First-principles data

CuMn2InTe4 (space group I-42m) by rSCAN -> magnetic moment 0.00 μB per atom